Computed values

PaCo4In in F-43m
functional: r²SCAN
density: 10.98 g/cm³
energy above competing phases: 64 meV/atom
cohesive energy: 4.70 eV/atom
states at Fermi level: 0.47 per eV per atom

CsRh2Sb2 in I4/mmm
functional: r2SCAN+rVV10
density: 7.07 g/cm³
energy above competing phases: -50 meV/atom
cohesive energy: 4.14 eV/atom
states at Fermi level: 0.29 per eV per atom

FeMo₁₉Si₄₀ in C222
functional: r²SCAN
density: 6.26 g/cm³
energy above competing phases: 53 meV/atom
cohesive energy: 5.38 eV/atom
states at Fermi level: 0.12 per eV per atom

ilmenite-type zinc metagermanate
functional: r²SCAN
density: 6.24 g/cm³
energy above competing phases: 16 meV/atom
cohesive energy: 4.50 eV/atom

La2Zr2O7 in Fd-3m
functional: r²SCAN
density: 6.01 g/cm³
energy above competing phases: -57 meV/atom
cohesive energy: 7.36 eV/atom
expt.: density = 6.05 g/cm³ (pyrochlore, ceramic, theoretical X-ray density, XRD lattice constant)

AsMo₃Te₃ in P6₃/m
functional: r2SCAN+rVV10
density: 7.98 g/cm³
energy above competing phases: 133 meV/atom
cohesive energy: 4.26 eV/atom
states at Fermi level: 0.43 per eV per atom

HSi in P3̄m1
functional: r2SCAN+rVV10
density: 1.49 g/cm³
energy above competing phases: 49 meV/atom
cohesive energy: 3.53 eV/atom

Sc3IrV4O16 in C2/m
functional: r2SCAN+U
density: 4.26 g/cm³
energy above competing phases: 29 meV/atom

NScTa in P4/nmm
functional: r²SCAN
density: 9.69 g/cm³
energy above competing phases: 36 meV/atom
cohesive energy: 7.01 eV/atom
states at Fermi level: 0.45 per eV per atom

WTc3C2 in P-6m2
functional: r²SCAN
density: 12.01 g/cm³
energy above competing phases: 47 meV/atom
cohesive energy: 7.05 eV/atom
states at Fermi level: 0.36 per eV per atom

Be₄Si₂Ti₃W₃ in Amm2
functional: r²SCAN
density: 8.60 g/cm³
energy above competing phases: 127 meV/atom
cohesive energy: 5.58 eV/atom
states at Fermi level: 0.39 per eV per atom

Sr2N in R-3m
functional: r2SCAN+rVV10
density: 3.57 g/cm³
energy above competing phases: -94 meV/atom
cohesive energy: 3.62 eV/atom
states at Fermi level: 0.29 per eV per atom
expt.: density = 3.547 g/cm³ (X-ray)

F₂K₂O₁₁Sr₃Ti₄ in I4/mmm
functional: r2SCAN+rVV10
density: 4.47 g/cm³
energy above competing phases: 2 meV/atom
cohesive energy: 6.16 eV/atom

Co₂Mg₇O₉ in Fm3̄m
functional: r2SCAN+U
density: 4.25 g/cm³
energy above competing phases: 5 meV/atom

Hf₂N₂Sb in C2/m
functional: r²SCAN
density: 8.74 g/cm³
energy above competing phases: 102 meV/atom
cohesive energy: 6.40 eV/atom
states at Fermi level: 0.16 per eV per atom

MgO₆PtTe in P3̄1c
functional: r²SCAN
density: 7.21 g/cm³
energy above competing phases: -7 meV/atom
cohesive energy: 4.37 eV/atom

Be₁₂HgKNi₁₆Se₄ in P4/mmm
functional: r²SCAN
density: 6.40 g/cm³
energy above competing phases: 43 meV/atom
cohesive energy: 4.31 eV/atom
states at Fermi level: 0.34 per eV per atom

AgAuBa₃ in Pnma
functional: r2SCAN+rVV10
density: 6.03 g/cm³
energy above competing phases: 32 meV/atom
cohesive energy: 3.11 eV/atom
states at Fermi level: 0.75 per eV per atom

H₂LiO₄V in P2₁
functional: r²SCAN
density: 1.93 g/cm³
energy above competing phases: 52 meV/atom
cohesive energy: 4.71 eV/atom

Ag₂Al₅Ti in Pmma
functional: r²SCAN
density: 5.17 g/cm³
energy above competing phases: 37 meV/atom
cohesive energy: 3.75 eV/atom
states at Fermi level: 0.31 per eV per atom

wurtz-stannite CdGeLi₂O₄
functional: r²SCAN
density: 4.70 g/cm³
cohesive energy: 4.37 eV/atom

O₇Sn₂Ta₂ in C2/c
functional: r²SCAN
density: 7.08 g/cm³
energy above competing phases: 29 meV/atom
cohesive energy: 6.32 eV/atom
expt.: O7Sn2Ta2 (sukulaite, Fd-3m): density = 8.33 g/cm³ (synthetic)

BiCaIMg in P3̄m1
functional: r2SCAN+rVV10
density: 4.87 g/cm³
energy above competing phases: 13 meV/atom
cohesive energy: 3.12 eV/atom

Al₂C₃V₅ in R3̄m
functional: r²SCAN
density: 5.09 g/cm³
energy above competing phases: 3 meV/atom
cohesive energy: 5.93 eV/atom
states at Fermi level: 0.50 per eV per atom